Simulation summary

r2SCAN meta-GGA gives Ca2Tm6CP6 (Fm-3m) (remark: 4f levels left out) a calculated bandgap of 0.00 eV. r2SCAN meta-GGA predicts that LiInS2 (P3m1) has a calculated bandgap of 2.68 eV. Measurements on LiInS2 (orthorhombic, Pna21) find a band gap of 3.57 eV (direct). r2SCAN meta-GGA gives monoclinic Co3Si2P4 (No. 14) a calculated bandgap of 0.00 eV. HSE06 hybrid DFT predicts that KGeSb (Pnma) has a calculated bandgap of 1.64 eV. r2SCAN meta-GGA predicts that rhombohedral LiLa2Mg16 (No. 160) has a calculated bandgap of 0.00 eV. HSE06 hybrid DFT gives Sc3TaO7 (Cm) a calculated bandgap of 5.24 eV. HSE06 hybrid DFT gives Hg(NH2)Cl (Pmma) a calculated bandgap of 3.88 eV. r2SCAN meta-GGA gives orthorhombic Li3BO (No. 71) a calculated bandgap of 0.00 eV. HSE06 hybrid DFT gives SnGeTe2 (P2/m) a calculated bandgap of 0.34 eV. HSE06 hybrid DFT gives monoclinic La2Be2SiO7 (No. 4) a calculated bandgap of 6.19 eV. DD-r2SCANH with spin-orbit coupling gives ZnGaF5 (P-1) a calculated bandgap of 10.23 eV. r2SCAN+rVV10 gives tetragonal TbIr4B4 (No. 86) (remark: 4f levels left out) a calculated bandgap of 0.00 eV. HSE06+D3 predicts that trigonal thorium disulphide (ThS2) (No. 164) has a calculated bandgap of 3.58 eV. r2SCAN meta-GGA gives monoclinic RbAsP2O7 (No. 5) a calculated bandgap of 5.20 eV. r2SCAN meta-GGA gives orthorhombic Ga2Al3Ge10P5 (No. 25) a calculated bandgap of 0.69 eV. HSE06 hybrid DFT gives Bi2GeS4 (R-3m) a calculated bandgap of 1.22 eV.